DFT results

compound; space group; case; theory; result
CoNi3Cu2; P3m1; +1.2% uniaxial strain along [11-20]; EAM (force field); atomic volume 11.3 Å³ per atom
LuSbO4; P2/c, no. 13; -; DFT (PBEsol); "ρ_calc 8.101 g/cm³; mean nearest-neighbour distance 2.009 Å; unit-cell parameter a 5.057 Å; b 5.569 Å; lattice constant c 5.278 Å; lattice angle β of the conventional cell 95.84 °"
CdHfF6; P-3, no. 147; -; DFT (PBEsol); "relative energy vs. R-3 ordering 140.5 meV atom⁻¹; hole conductivity effective mass (directional harmonic mean) 3.184 m_0"
Hg6S4SeTe; P3m1, no. 156; uniaxially strained by -1% along [11-20]; DFT-LDA; atomic volume 26.7 Å³ per atom
YCuCoP2; I-4m2; -; PET-OMat-S (machine-learned potential); frequency of the lowest Γ-point optical mode (negative values denote imaginary frequencies) 125.2 cm⁻¹
Pb4Bi4Se5Te5; Pm, no. 6; (001) biaxial strain, ε = +2.4%; GFN1-xTB (tight binding); atomic volume 28.5 Å³ per atom
Ni4Ru3Al; Pmmm, no. 47; (001) biaxial strain, ε = +1.5%; PET-OMAD-S (machine-learned potential); "strain energy 5.248 meV atom⁻¹; ⟨σ∥⟩ (tension positive) 4.563 GPa"
Ti6PtIn; Pm-3, no. 200; at 1.5 gigapascals; MACE-MPA-0 (machine-learned potential); atomic volume 16.5 Å³ per atom